DFT results

| Formula | System | Method | e²qQ/h for ²⁵Mg [MHz] | ∫(ρ↑ − ρ↓) dV over the atom's Voronoi cell [electrons] |
|---|---|---|---|---|
| magnesium oxide | B-vacancy pair (B_Mg–Vac_O), charge +2, spin 1/2, about Cs symmetry, nucleus: Mg with 5 O at 2.03 to 2.10 Å, with the most spin | PBEsol on HSE06 geometries | 4.46 | 0.150 |